DFT results

DFT (r2SCAN) run on tetragonal CaNiRhGa2 (No. 119) finished: ε_2^inter(3 eV) = 9.5, ε_2^inter(5 eV) = 3.7
r²SCAN+U run on Sr2HfVO6 (C2/m) finished: single-crystal elastic constant C44 = 82.9 GPa, single-crystal elastic constant C55 = 87.2 GPa, single-crystal elastic constant C66 = 77.4 GPa, single-crystal elastic constant C15 = 16.2 GPa, single-crystal elastic constant C25 = -6.6 GPa, single-crystal elastic constant C35 = -17.1 GPa
DFT (r2SCAN) run on orthorhombic Y2Au3Si (No. 69) finished: unscreened Drude plasma energy = 3.84 eV, lowest bare plasma energy over all polarisations = 3.07 eV, lowest volume plasmon energy E_p = 12.90 eV, −ε′/ε″ (633 nm) = 0.51, solar absorptance of an opaque sample = 40 %, T_vis of a 10 nm film = 41 %
DFT (r2SCAN) run on orthorhombic Zr3FeIr2ZnAl2 (No. 38) finished: E_form = -0.67 eV atom⁻¹
GW (G₀W₀@r²SCAN) run on tetragonal Nd2O2Te (No. 139) (remark: 4f levels left out) finished: calculated band gap = 2.97 eV
DFT (r2SCAN) run on tetragonal BaSrCa2Pt (No. 123) finished: DOS at E_F with SOC = 0.68 per eV per atom
DFT (r2SCAN) run on monoclinic NiPt5 (No. 12) finished: single-crystal elastic constant C44 = 75.4 GPa, single-crystal elastic constant C55 = 78.3 GPa, single-crystal elastic constant C66 = 77.2 GPa, single-crystal elastic constant C15 = 19.2 GPa, single-crystal elastic constant C25 = -21.5 GPa, single-crystal elastic constant C35 = -4.4 GPa
hybrid DFT (HSE06) run on Bi2TeI (R-3m) finished: calculated band gap = 0.25 eV
r²SCAN+rVV10 run on triclinic C13H13ClN2OS (No. 2) finished: V_zz(O) = -17.5 ×10²¹ V/m², oxygen electric field gradient (EFG) asymmetry parameter = 0.02, magnitude of e²qQ/h at the O site = 10.9 MHz, frequency of the uppermost O NQR line = 3.26 MHz, V_zz(S) = 20.8 ×10²¹ V/m², sulfur electric field gradient (EFG) asymmetry parameter = 0.59
DFT (r2SCAN) run on rhombohedral Mg6ZnIn12 (No. 148) finished: V_zz(Mg) = 0.66 ×10²¹ V/m², magnesium electric field gradient (EFG) asymmetry parameter = 0.16, magnitude of e²qQ/h at the Mg site = 3.16 MHz, frequency of the uppermost Mg NQR line = 0.945 MHz, V_zz(Zn) = 2.23 ×10²¹ V/m², zinc electric field gradient (EFG) asymmetry parameter = 0.00
DFT (r2SCAN) run on orthorhombic Mg14SnBi (No. 38) finished: average volume per atom = 23.2 Å³/atom
r²SCAN+rVV10 run on trigonal ordered ZnTe0.8Se0.2 (No. 156) finished: bulk modulus K = 54 GPa